Calculated properties

MnTeMoO6 (P21212), sheet, 1 layer by r2SCAN+rVV10 (remark: not the ground state) -> cleaving energy 0.54 J/m^2
(100) AuRhNb surface (I4mm, #107), 8.4 Å film by r2SCAN+D3(BJ) -> mean density of states in a window of roughly ±0.2 eV centred on EF 0.816 states/eV per atom
BiCd9Mg6Se14 (Cm, #8) by BEEF-vdW -> maximum local spin moment 0.269 μB
AuIn2 (Fm-3m), Ru substituting for In, 12.5% Ru by GGA-PBEsol -> mean density of states in a window of roughly ±0.4 eV centred on EF 0.580 states/eV per atom, DOS spin polarization near EF -16.32 %, maximum local spin moment 1.172 μB
AlZn2Ag9 (P4/mmm, #123), neutral missing Ag atom (site 1 of 4), 24-atom cell by GGA-PBEsol (remark: doubtful) -> mean density of states in a window of roughly ±0.4 eV centred on EF 0.272 states/eV per atom
Ga2ZnS2Te2 (P1, #1) by r2SCAN meta-GGA -> calculated widest gap in the density of states around EF 1.859 eV, calculated energy separation between the highest filled and lowest empty states 1.859 eV
Sn4Zn4Ag8S4Te11I (P1, #1) by HSE06 hybrid DFT -> calculated energy separation between the highest filled and lowest empty states 0.000 eV
(010) Sr3As2 surface (Immm, #71), 6.0 Å film by TM -> valence band maximum below the vacuum level 2.96 eV
Sn3Ti6ZrSi (R3m, #160) by r2SCAN meta-GGA -> cell volume per atom 18.4 Å³/atom
(11-20) RuO3 surface (P6322, #182), 11.8 Å film by HSE06 hybrid DFT (remark: doubtful: it includes the strain energy of another functional's geometry) -> E_surf 0.19 J/m^2
SnNbS2Se2 (P-3m1, #164) by HISS -> mean density of states in a window of roughly ±0.4 eV centred on EF 0.241 states/eV per atom
MnRaSbF (P4/nmm, #129) by r2SCAN meta-GGA (remark: not the ground state) -> mean density of states in a window of roughly ±0.2 eV centred on EF 0.437 states/eV per atom, DOS spin polarization near EF -30.59 %, maximum local spin moment 4.099 μB
Sc4SeS3 (Cmmm, #65), substitutional P on the S site (site 1 of 2), 1 in 12 by SOGGA -> mean density of states in a window of roughly ±0.4 eV centred on EF 0.486 states/eV per atom
(101) Al3Pd2Nb surface (P4/mmm, #123), 14.1 Å film by WC (remark: doubtful: it includes the strain energy of another functional's geometry) -> E_surf 1.92 J/m^2
TeP2O6Cl2 (P-3) by HSE06+D3 (remark: doubtful: two programs disagree under rev-vdW-DF2) -> harmonic mean of the directional hole effective masses 2.575 m_0
AgPd5Sc4 (P4/mmm, #123) by PET-OMat-S (machine-learned potential) -> cell volume per atom 17.8 Å³/atom
Nb4GeSe8 (C2/m, #12), two-dimensional crystal, 2 layers by vdW-DF2 -> calculated E_gap 0.00 eV
Mo4Zr, film with its surfaces parallel to the (100) planes, about 7 Å thick ({210} on the underlying cubic axes), with W for the outermost Mo by HSE12s+SOC -> calculated E_gap 0.00 eV
O1-NiO2 by r2SCAN+D3(BJ) -> length of lattice vector a 2.780 Å, c-axis length 4.351 Å
TiNb2Ga2 (P4/mbm) by r2SCAN+SOC -> mean density of states in a window of roughly ±0.4 eV centred on EF 0.727 states/eV per atom
In3GaAl3N7 (R3m), neutral In vacancy (site 2 of 3), 42-atom cell by r2SCAN+rVV10 -> net magnetic moment of the simulation cell (spin only) 3 μB, maximum local spin moment 0.658 μB
Al2CuO4 spinel, substitutional Ir on the Al site, 25% Ir by r2SCAN meta-GGA -> length of lattice vector a 8.203 Å, doped-site bond distance d_avg, averaged over the 6 nearest neighbours 2.032 Å, relative change in volume per atom 4.753 %
Tl2HgSe2 (P21/c), neutral Se vacancy, 30-atom cell by r2SCAN meta-GGA -> calculated widest gap in the density of states around EF 1.182 eV, calculated energy separation between the highest filled and lowest empty states 1.182 eV
(001) Co3Mo surface (Pmmn, #59), 8.8 Å film by GGA-PBEsol -> magnetic moment 0.39 Bohr magnetons per atom